Formula  Symmetry  Case  Theory  Result  observed
HfVN2  Pmmm  -  SevenNet-0 (machine-learned potential)  shear modulus (Hill average) 57.32 GPa; Young's modulus (Hill average) 161.2 GPa; Poisson's ratio (Hill average) 0.406; longitudinal speed of sound in a polycrystal 5.979 km/s; transverse speed of sound in a polycrystal 2.375 km/s; elastic Debye temperature 365.6 K  -
ordered Zr₀.₂₅Hf₀.₇₅O₂  No. 115  -  PBEsol  electron effective mass 0.70 electron masses  -
La₃Fe₅GeO₁₄  No. 143  -  r2SCAN  largest spin moment on one atom 4.030 μB  -
In3GaTe2Se2  P3m1  +0.5% uniaxial strain along [1-100]  HSE03  computed smallest direct gap 0.632 eV  -
Zn4HfSnO8  P2/m  -  PBEsol  computed band gap 1.65 eV  -
cubic ZrOS  -  -  PBE  hole mass (harmonic mean over directions) 0.643 m_e  -
body-centered cubic Ir  -  -  PBEsol  computed band gap 0.00 eV  Ir (fcc, Fm-3m): band gap = 0 eV (a metal, no gap)
ordered TiTe₀.₂₅S₀.₇₅  No. 187  +4.5% shear strain between [1-100] and [11-20]  GFN1-xTB (tight binding)  density of states within about 0.2 eV of the Fermi level 4.488 states/eV per atom  -
B3N2P  Imm2  -  BLYP+D3(BJ)  computed band gap 1.20 eV  -
YAlIn₂N₄  No. 25  -  PBEsol  computed band gap 0.30 eV  -
ordered CdS₀.₅Se₀.₅  No. 115  -  LDA  volume 25.3 Å³ per atom  -
AuInCr₄Te₈  No. 216  -  MACE-MPA-0 (machine-learned potential)  formation energy -0.25 eV per atom  -
WPdGe  No. 189  -  PBE  volume 15.4 Å³ per atom  -
Mn₂CoNi  No. 47  -  rVV10  magnetic moment 0.06 μB per atom  -
ZnCuSi₂  No. 31  -  PBEsol  volume 14.6 Å³ per atom  -
Sc₂InGaO₆  No. 146  +1.5% biaxial strain in the (0001) plane, other dimensions held  PW91  energy relative to the unstrained cell 6.268 meV/atom; mean in-plane stress, positive in tension 6.156 GPa  -